Calculated properties

Calculations on a pair made of an In-site vacancy and a S-for-P substitution (V_In–S_P) in cubic indium(III) phosphide [No. 216] (charge 0, spin 1, about Cs symmetry, nucleus: P with 4 In at 2.56 to 2.57 Å, 4.07 Å from the atom with the most spin, mean of 2 alike) with DFT-HSE06 (remark: the ground state is unsure; the isotropic part lacks core polarization) yield a smallest-magnitude principal value of the ³¹P hyperfine tensor of 8.69 MHz, a ³¹P hyperfine parameter Ayy (principal value of intermediate magnitude) of 9.06 MHz and a ³¹P A-tensor principal component of greatest magnitude of 32.6 MHz.
With HISS, we obtain for a pair made of an O-site vacancy and a Cu-for-Zn substitution (V_O–Cu_Zn) in wurtzite zinc(II) oxide (spin-polarized, total moment 0 μB at charge state +1 and 1 μB at charge state 0) (remark: a lower electronic state was found; one charge is never the lowest (negative U); from an extrapolated curve; such values missed their lab check) an E_rel (q = 0, from the q = +1 geometry) of 3.30 eV.
With DFT-r2SCAN, we obtain for an O atom (bonded to 3 In and 1 Ga; 2.91 Å from the defect) at an O vacancy (charge 0; the missing O was bonded to 3 In and 1 Ga; nearest metals Ga at 1.6 Å, In at 2.0 Å, In at 2.6 Å, In at 2.6 Å and In at 3.6 Å) in amorphous multicomponent oxide with In, Ga and Zn cations in a mole ratio of 3:2:1 (remark: not checked against measurements; a learned potential made the glass; with the core hole its sign may differ) an initial-state ΔBE(O 1s) vs. the O mean in the defect-free film of 0.56 eV and a change in the atom's initial-state O 1s binding energy on introducing the defect of 0.03 eV.
Calculations on a Na-for-Ga substitution (Na_Ga) in zinc-blende gallium(III) antimonide [No. 216] (charge state -2, off-site Na (interstitial–vacancy-like), free-carrier scattering neglected, defect concentration 1×10²⁰ cm⁻³) with r2SCAN + T-matrix and Boltzmann transport (remark: this method missed its lab check on dopants that give free carriers) yield a lattice thermal conductivity κL at 300 K in the mass-only approximation for defect scattering of 32.7 W/(m·K).
With PBEsol at r2SCAN's lattice, we obtain for C on O's site next to F on O's site in alpha-Al2O3 [R-3c] (charge -3, C1 symmetry, local vibrational mode: the highest of 2) (remark: its lab check passed, but had no case like this) an ω_harm (80-site cell, 1 k-point) of 992 cm-1.
Calculations on α-phase Ga2O3 (space group R-3c) with 2.08% of the O atoms replaced by H (1.3×10²¹ cm⁻³) (periodically doped with neutral impurities, r2SCAN cell parameters from before doping, excluding SOC) with TASK on r2SCAN geometries (remark: the same calculation in HSE06 missed its lab check) yield a rigid-band electron optical effective mass of the undoped host at equal carrier density of 0.447 m0 and an unscreened plasmon energy of the undoped host at matched electron density in the rigid-band approximation (RBA) of 2.00 eV.
Calculations on one Kr atom in glassy Sc2O3 (at one cell's bottleneck, in a ring of 5 Sc and 5 O atoms, centred 0.7 Å from the nearest atom of the undisturbed glass, closest contact Kr to Sc 2.52 Å) with r2SCAN on r2SCAN+rVV10 geometries (remark: not checked against measurements; a learned potential made the glass; bonds of the glass change; counted from a lower form of the glass; one of the path's saddles is unconfirmed, so the barrier may be too low; a lower path may be missing) yield a permeation barrier (highest point on the lowest-barrier path through the glass, relative to the free gas) of 6.87 eV and an energy barrier for diffusion along the easiest path through the glass (highest point minus lowest-energy site) of 4.26 eV.
With HSE06 ΔSCF on r2SCAN+rVV10 geometries, we obtain for a surface Zr atom (bonded to 6 O, and to C of the adsorbate; 1.6 Å below the adsorbate-free surface's top heavy atom) beside intact adsorbed pyrrole on monoclinic ZrO2(-111) hydroxylated to 4.5 bridged OH groups/nm² (surface coverage 0.75 nm⁻²) (remark: its lab check passed, but had no case like this; its calibration, in a metal, may not carry over; less sure for a transition metal in a compound) a binding energy Eb of the zirconium 3d5/2 level with respect to the vacuum level of the surface without adsorbates (calibrated to one measured line) of 185.89 eV.
With HISS, we obtain for H interstitial in an amorphous In-Sb mixed oxide (In:Sb = 5:1 by moles of metal) (averaged over sites) (remark: a learned potential made the glass; not checked against measurements) a thermodynamic transition level (+1/-1) below EC (only the hydride considered at q = -1) of -1.09 eV.
With r2SCAN+rVV10, we obtain for cubic rocksalt (B1) Al0.67Sc0.33N with calcium and silicon substituting 2.08% and 2.08% of the cations, respectively (zero pressure, one Al30Sc16SiCaN48 SQS) (remark: this method missed its lab check) an energy referenced to the wurtzite polymorph of 126.7 meV per formula unit.
Calculations on an O atom (bonded to 4 Ga; to 3 Ga without the defect; 3.30 Å from the defect) at interstitial H (charge +1; as a hydroxyl; nearest metals Ga at 2.3 Å, Ga at 2.6 Å, Ga at 2.7 Å, Ga at 2.7 Å and Ga at 2.9 Å) in non-crystalline Ga2O3 with LAK on r2SCAN geometries (remark: such values missed their lab check; a learned potential made the glass) yield a ¹⁷O QCC (C_Q) of -2.94 MHz.
Calculations on the band of the rock of CH3 bonded to Si (the 3rd highest in wavenumber of 3 such; one mode per cell) at the reacting site before the step O-SiMe3* + ZnEt2 → O-ZnEt* + SiMe3Et (earlier: SiMe3(NMe2) binds at O-H and loses NMe2 as HNMe2) on hydroxylated (101) face of α-cristobalite SiO2 with 4.9 OH nm⁻² present as single silanols (1.6 nm² surface cell) with rev-vdW-DF2 (remark: not checked against measurements; less sure, as it couples to atoms that were held) yield an infrared intensity I⊥ (per cell, field perpendicular to the surface plane) of 0.0 km/mol.
With DD-PBE0 on r2SCAN geometries, we obtain for an extra Ag atom in porous OSG (SiCOH) with CH3:Si = 2:3 (charge: 0, configurational average over supercells) (remark: not checked against measurements; the glass is a bond-switching model) an activation barrier for moving 10 Å from the ground-state site of 0.04 eV.
Calculations on gaseous MgH(NEt2) (name: (diethylamido)hydridomagnesium) with G0W0@ωB97X-D3(BJ)//ωB97X-D3(BJ) (remark: not checked against measurements) yield a vertical ionization energy from occupied level 14 (counted from the HOMO, degenerate levels as one) of 20.2 eV, a vertical ionization energy from occupied level 15 (counted from the HOMO, degenerate levels as one) of 22.8 eV, a vertical ionization energy from occupied level 16 (counted from the HOMO, degenerate levels as one) of 24.5 eV and a vertical ionization energy from occupied level 17 (counted from the HOMO, degenerate levels as one) of 26.9 eV.
Calculations on Er on Pb's site in rock-salt PbS with DFT-HSE06 (remark: a further charge may be stable; this method missed its lab check) yield a most positive thermodynamically stable charge state of 1 e and a minimum stable charge q_min of 0.00 e.
With HISS, we obtain for O on N's site with added H near the interface of Al2O3 on GaN(0001) (interface 1 (Al2O3 on Ga-polar GaN(0001)), 0.9 Å into the GaN) (remark: one site in one model; the same calculation in HSE06 missed its lab check) a thermodynamic charge-state transition energy (+2/0) from the valence band top of GaN of 3.02 eV.